alpha-cristobalite SiO2 (101) surface carrying 4.9 × 10¹⁴ single silanols/cm², band of the bend of OH bonded to Si and Zr (mixed with the Si-O stretch of OH bonded to Si; one mode per cell) at the reacting site after the step Zr-O-H* + Hf(NMe2)4 → Zr-O-Hf(NMe2)3* + HNMe2 (earlier: ZrCl4 binds at O-H and loses Cl as HCl, then H2O replaces the grafted group's Cl with OH, releasing HCl (three times)), computational cell 1.6 nm² in area by rev-vdW-DF2 (remark: such values missed their lab check in r2SCAN+rVV10; the product may have lower forms) -> vibrational frequency in the harmonic approximation 971 1/cm